formula, theory, gate voltage [V], capacitance-equivalent thickness [nm]
CCH|Si1Ge2Si1|H at +0.5% strain with 16×10¹² electrons per cm², "LDA (charged gate)", 3.40, 1.95
CH3|Si2|Cl at +1.5% strain with 23×10¹² electrons per cm², DFT (r2SCAN), 3.64, 1.62
H|Ge1Si1|H at −0.48% strain with 6×10¹² electrons per cm², "LDA (rigid bands)", 1.38, 1.72
CH3|Ge1Si1|H at −0.48% strain with 6×10¹² electrons per cm², "LDA (rigid bands)", 2.08, 1.69